Simulation summary

Formula  Case  Functional  Remark  Result
gaseous IrOCl  name: chlorooxoiridium  G0W0@ωB97X-D3(BJ)//ωB97X-D3(BJ)  not checked against measurements  negative of the energy of occupied level 7 relative to vacuum, counted from the highest, degenerate levels grouped 26.0 eV; negative of the energy of occupied level 8 relative to vacuum, counted from the highest, degenerate levels grouped 30.6 eV
gaseous SbO  name: antimony monoxide  G0W0@ωB97X-D3(BJ)//ωB97X-D3(BJ)  not checked against measurements  negative of the energy of occupied level 7 relative to vacuum, counted from the highest, degenerate levels grouped 17.0 eV; negative of the energy of occupied level 8 relative to vacuum, counted from the highest, degenerate levels grouped 27.7 eV
gaseous MoCp(allyl)  name: (allyl)(cyclopentadienyl)molybdenum  G0W0@ωB97X-D3(BJ)//ωB97X-D3(BJ)  not checked against measurements; a ground state's spin is unsure  negative of the energy of occupied level 7 relative to vacuum, counted from the highest, degenerate levels grouped 9.6 eV; negative of the energy of occupied level 8 relative to vacuum, counted from the highest, degenerate levels grouped 10.3 eV; negative of the energy of occupied level 9 relative to vacuum, counted from the highest, degenerate levels grouped 12.6 eV; negative of the energy of occupied level 10 relative to vacuum, counted from the highest, degenerate levels grouped 13.3 eV; negative of the energy of occupied level 11 relative to vacuum, counted from the highest, degenerate levels grouped 13.4 eV; negative of the energy of occupied level 12 relative to vacuum, counted from the highest, degenerate levels grouped 14.0 eV
gaseous NbF5(AsH3)  name: (arsine)pentafluoroniobium  G0W0@ωB97X-D3(BJ)//ωB97X-D3(BJ)  not checked against measurements  negative of the energy of occupied level 7 relative to vacuum, counted from the highest, degenerate levels grouped 16.3 eV; negative of the energy of occupied level 8 relative to vacuum, counted from the highest, degenerate levels grouped 16.8 eV; negative of the energy of occupied level 9 relative to vacuum, counted from the highest, degenerate levels grouped 17.4 eV; negative of the energy of occupied level 10 relative to vacuum, counted from the highest, degenerate levels grouped 22.3 eV; negative of the energy of occupied level 11 relative to vacuum, counted from the highest, degenerate levels grouped 35.4 eV; negative of the energy of occupied level 12 relative to vacuum, counted from the highest, degenerate levels grouped 36.4 eV
gaseous Ge(NH2)(dmamp)  name: amido(1-dimethylamino-2-methyl-2-propoxo)germanium  G0W0@ωB97X-D3(BJ)//ωB97X-D3(BJ)  -  negative of the energy of occupied level 7 relative to vacuum, counted from the highest, degenerate levels grouped 12.7 eV; negative of the energy of occupied level 8 relative to vacuum, counted from the highest, degenerate levels grouped 13.0 eV; negative of the energy of occupied level 9 relative to vacuum, counted from the highest, degenerate levels grouped 13.7 eV; negative of the energy of occupied level 10 relative to vacuum, counted from the highest, degenerate levels grouped 14.2 eV; negative of the energy of occupied level 11 relative to vacuum, counted from the highest, degenerate levels grouped 14.5 eV; negative of the energy of occupied level 12 relative to vacuum, counted from the highest, degenerate levels grouped 14.6 eV
gaseous SCl2  name: sulfur dichloride  G0W0@ωB97X-D3(BJ)//ωB97X-D3(BJ)  not checked against measurements  negative of the energy of occupied level 7 relative to vacuum, counted from the highest, degenerate levels grouped 21.5 eV; negative of the energy of occupied level 8 relative to vacuum, counted from the highest, degenerate levels grouped 26.2 eV; negative of the energy of occupied level 9 relative to vacuum, counted from the highest, degenerate levels grouped 28.0 eV
gaseous HfCpF3  name: (cyclopentadienyl)trifluorohafnium  G0W0@ωB97X-D3(BJ)//ωB97X-D3(BJ)  not checked against measurements  negative of the energy of occupied level 7 relative to vacuum, counted from the highest, degenerate levels grouped 15.3 eV; negative of the energy of occupied level 8 relative to vacuum, counted from the highest, degenerate levels grouped 15.3 eV; negative of the energy of occupied level 9 relative to vacuum, counted from the highest, degenerate levels grouped 18.4 eV; negative of the energy of occupied level 10 relative to vacuum, counted from the highest, degenerate levels grouped 18.9 eV; negative of the energy of occupied level 11 relative to vacuum, counted from the highest, degenerate levels grouped 23.5 eV; negative of the energy of occupied level 12 relative to vacuum, counted from the highest, degenerate levels grouped 28.0 eV
gaseous tBuBr  name: tert-butyl bromide  G0W0@ωB97X-D3(BJ)//ωB97X-D3(BJ)  -  negative of the energy of occupied level 7 relative to vacuum, counted from the highest, degenerate levels grouped 16.0 eV; negative of the energy of occupied level 8 relative to vacuum, counted from the highest, degenerate levels grouped 18.4 eV
gaseous WO2H(OiPr)  name: hydrido(isopropoxo)dioxotungsten  G0W0@ωB97X-D3(BJ)//ωB97X-D3(BJ)  not checked against measurements  negative of the energy of occupied level 7 relative to vacuum, counted from the highest, degenerate levels grouped 13.3 eV; negative of the energy of occupied level 8 relative to vacuum, counted from the highest, degenerate levels grouped 13.5 eV; negative of the energy of occupied level 9 relative to vacuum, counted from the highest, degenerate levels grouped 13.8 eV; negative of the energy of occupied level 10 relative to vacuum, counted from the highest, degenerate levels grouped 14.3 eV; negative of the energy of occupied level 11 relative to vacuum, counted from the highest, degenerate levels grouped 14.3 eV; negative of the energy of occupied level 12 relative to vacuum, counted from the highest, degenerate levels grouped 14.7 eV
gaseous GeMe(NMe2)  name: (dimethylamido)(methyl)germanium  G0W0@ωB97X-D3(BJ)//ωB97X-D3(BJ)  -  negative of the energy of occupied level 7 relative to vacuum, counted from the highest, degenerate levels grouped 15.3 eV; negative of the energy of occupied level 8 relative to vacuum, counted from the highest, degenerate levels grouped 15.6 eV; negative of the energy of occupied level 9 relative to vacuum, counted from the highest, degenerate levels grouped 16.8 eV
gaseous Ge(dmae)2  name: bis(2-dimethylaminoethoxo)germanium  G0W0@ωB97X-D3(BJ)//ωB97X-D3(BJ)  -  negative of the energy of occupied level 7 relative to vacuum, counted from the highest, degenerate levels grouped 11.2 eV; negative of the energy of occupied level 8 relative to vacuum, counted from the highest, degenerate levels grouped 12.6 eV; negative of the energy of occupied level 9 relative to vacuum, counted from the highest, degenerate levels grouped 12.9 eV; negative of the energy of occupied level 10 relative to vacuum, counted from the highest, degenerate levels grouped 13.3 eV; negative of the energy of occupied level 11 relative to vacuum, counted from the highest, degenerate levels grouped 13.5 eV; negative of the energy of occupied level 12 relative to vacuum, counted from the highest, degenerate levels grouped 14.1 eV
gaseous SnOBr  name: bromooxotin  G0W0@ωB97X-D3(BJ)//ωB97X-D3(BJ)  not checked against measurements  negative of the energy of occupied level 7 relative to vacuum, counted from the highest, degenerate levels grouped 12.1 eV; negative of the energy of occupied level 8 relative to vacuum, counted from the highest, degenerate levels grouped 12.3 eV; negative of the energy of occupied level 9 relative to vacuum, counted from the highest, degenerate levels grouped 12.5 eV; negative of the energy of occupied level 10 relative to vacuum, counted from the highest, degenerate levels grouped 14.1 eV; negative of the energy of occupied level 11 relative to vacuum, counted from the highest, degenerate levels grouped 15.5 eV; negative of the energy of occupied level 12 relative to vacuum, counted from the highest, degenerate levels grouped 15.8 eV